First-principles data

r2SCAN+rVV10 run on YMoN3 (#33), (010) face finished: surface energy = 1.7 J/m²
r2SCAN meta-GGA run on Hg2ZnSe3 (#44), (130) face finished: surface energy = 0.3 J/m²